Computed values

HISS predicts that a Sb(Si) center in tetragonal FeHfNiSi2 [I-4m2, No. 119] (1 in 10) has an electronic DOS in a window of about ±0.4 eV centered on the Fermi energy of 0.280 states/eV per atom.